| crystal | case | method | remark | E<sub>rel</sub> (reference stacking: AbbA BaC) [meV per unit cell] | spacing of the atomic planes bounding the van der Waals gap [Å] | out-of-plane potential difference (top minus bottom, in vacuum) [mV] |
|---|---|---|---|---|---|---|
| an antiparallel bilayer of MgCl2 on GaS midway between AbbA BaC and AbbA CbA stacking | sites lettered from the bottom, anions in capitals, strained to a common lattice | r2SCAN+rVV10 | not checked against measurements | 11.29 | 3.279 | 81.8 |